Calculated properties

r2SCAN gives an O atom (neighbours Ga at 1.80 Å (which has 4 O), Zn at 1.92 Å (4 O), In at 2.16 Å (5 O); 3.18 Å from the defect) at an O vacancy holding one H (charge +1; as H on metal; the missing O was bonded to 2 In, 1 Ga and 1 Zn; nearest metals Ga at 1.8 Å, Zn at 2.0 Å, In at 2.5 Å, In at 3.1 Å and In at 3.7 Å) in low-density amorphous InGaZnO4 (5.24 g/cm³) (remark: such values missed their lab check; a learned potential made the glass) a quadrupole coupling C_Q of ¹⁷O of -2.73 MHz and a field-gradient asymmetry η of 0.76.